We ran PBEsol + transition-state theory with r2SCAN vibrations on monoclinic CuAl (C2/m) (0.2 at.% excess Cu, monoclinic angle β = 125°) (remark: the same calculation in r2SCAN missed its lab check on diffusion in compounds; leaves out a mechanism that could be faster; a lower path may exist) and found that its diffusion activation energy Q of Cu in the c direction at 300 °C (net atomic transport, not tracer) is 1.89 eV, its lg D of Cu parallel to c at 100 °C, mass-transport diffusivity rather than tracer diffusivity, D in cm² s⁻¹ is -26.0, its lg D of Cu parallel to c at 300 °C, mass-transport diffusivity rather than tracer diffusivity, D in cm² s⁻¹ is -17.0 and its lg D of Cu parallel to c at 400 °C, mass-transport diffusivity rather than tracer diffusivity, D in cm² s⁻¹ is -14.5.
We ran RPBE + transition-state theory with r2SCAN vibrations on orthorhombic Cu$_{3}$Al (Pmmn) (0.2 at.% off stoichiometry on the Al-rich side, lattice constants a < b) (remark: the same calculation in r2SCAN missed its lab check on diffusion in compounds; leaves out a mechanism that could be faster; a lower path may exist) and found that its Arrhenius activation energy of the b-axis net-transport diffusion coefficient (not the tracer one) of Cu at 300 °C is 1.52 eV, its log10 of the mass-transport (non-tracer) diffusion coefficient of Cu along the b axis in cm²/s at 100 °C is -22.2, its log10 of the mass-transport (non-tracer) diffusion coefficient of Cu along the b axis in cm²/s at 300 °C is -15.1 and its log10 of the mass-transport (non-tracer) diffusion coefficient of Cu along the b axis in cm²/s at 400 °C is -13.1.
We ran r2SCAN + transition-state theory with r2SCAN vibrations on trigonal Cu$_{2}$Al$_{3}$ (P$\bar{3}$m1) (Al-rich by 0.2 at.%) (remark: this method missed its lab check on diffusion in compounds; a lower path may exist) and found that its E$_{a}$ of Cu net-transport diffusivity (not tracer) at 300 °C, ⊥ c is 1.48 eV, its log10 of the mass-transport (not tracer) diffusion coefficient of Cu in cm²/s at 100 °C in the basal plane is -21.2, its log10 of the mass-transport (not tracer) diffusion coefficient of Cu in cm²/s at 300 °C in the basal plane is -14.5, its log10 of the mass-transport (not tracer) diffusion coefficient of Cu in cm²/s at 400 °C in the basal plane is -12.6, its pre-exponential factor of the net-transport (non-tracer) diffusion coefficient of Cu in the basal plane is 0.03 cm²/s and its ΔV* for Cu diffusion ⊥ c (net transport, not tracer) is 1.00 atomic volumes.